Calculated properties

Q: What does r²SCAN give for Ti₃Ni₂Au₃ in P6̄2m?
A: The electric field gradient V_zz at Ti is -1.98 ×10²¹ V/m², the EFG asymmetry (Ti) is 0.63, the size of the Ti NMR quadrupolar coupling C_Q is 11.8 MHz, the highest zero-field quadrupole resonance frequency of the Ti nuclei is 2.43 MHz, the electric field gradient V_zz at Ni is 4.10 ×10²¹ V/m² and the EFG asymmetry (Ni) is 0.00.

Q: What does r²SCAN give for Ni₅Zn₂Si in I4/mmm?
A: The cell volume per atom is 11.0 Å^3/atom.